First-principles data

DD-RSH-CAM, as a correction to r²SCAN+rVV10 gives a (0001) slab of K6MgTa2(PO4)6 (P-3, No. 147) an ionization energy (IE) calculated with the DD-RSH-CAM hybrid functional of 8.19 eV and an electron affinity χ calculated with DD-RSH-CAM of 0.15 eV.

DD-RSH-CAM, as a correction to r²SCAN+rVV10 gives a (11-1) slab of Ga(OH)2F (P-1, No. 2) (against: InP) (remark: about 0.5 eV less on a face of like energy) an ionization energy (IE) calculated with the DD-RSH-CAM hybrid functional of 11.87 eV and an electron affinity χ calculated with DD-RSH-CAM of 3.36 eV.

DD-RSH-CAM, as a correction to r²SCAN predicts that the (0001) surface of RbScO2 (P63/mmc) has an ionization energy (IE) calculated with the DD-RSH-CAM hybrid functional of 2.54 eV and an electron affinity χ calculated with DD-RSH-CAM of -4.08 eV.

DD-RSH-CAM, as a correction to r²SCAN predicts that the (010) surface of Sr5LaAlHf3Ge2O18 (Cm) (against: GaN) (remark: a learned potential puts a cut that couldn't be used 0.20 J/m² lower) has an ionization energy (IE) calculated with the DD-RSH-CAM hybrid functional of 8.23 eV and an electron affinity χ calculated with DD-RSH-CAM of 0.50 eV.

DD-RSH-CAM, as a correction to r²SCAN predicts that a (111) slab of La3Si6N11 (P4bm, No. 100) (remark: from the mean of two faces 1.3 eV apart) has an ionization energy (IE) calculated with the DD-RSH-CAM hybrid functional of 5.74 eV and an electron affinity χ calculated with DD-RSH-CAM of 0.85 eV.

DD-RSH-CAM, as a correction to r²SCAN predicts that a (100) slab of cesium lead tin oxide (Cs8Pb7SnO12) (P21/m, No. 11) has an ionization energy (IE) calculated with the DD-RSH-CAM hybrid functional of 4.23 eV and an electron affinity χ calculated with DD-RSH-CAM of -0.01 eV.

DD-RSH-CAM, as a correction to r²SCAN+rVV10 predicts that the (010) surface of Rb2LiAlAs2 (Ibam) has an ionization energy (IE) calculated with the DD-RSH-CAM hybrid functional of 2.04 eV and an electron affinity χ calculated with DD-RSH-CAM of -0.89 eV.

DD-RSH-CAM, as a correction to r²SCAN gives a (01-11) slab of A-La2O3 (remark: about 0.5 eV more on a face of like energy) an ionization energy (IE) calculated with the DD-RSH-CAM hybrid functional of 6.54 eV and an electron affinity χ calculated with DD-RSH-CAM of 0.22 eV. In the lab, La2O3 (P-3m1) shows an electron affinity of 1.9 eV.